DFT results

Within HSE06 on r²SCAN geometries, an O atom (bonded to 2 In and 1 Ga at 1.86 to 2.16 Å) in InGaZnO4 in a low-density amorphous state at 5.53 g/cm³ (defect-free, quenched sample 1) (remark: such values missed their lab check; a learned potential made the glass) is found to have a C_Q (e²qQ/h) of ¹⁷O of 5.51 MHz.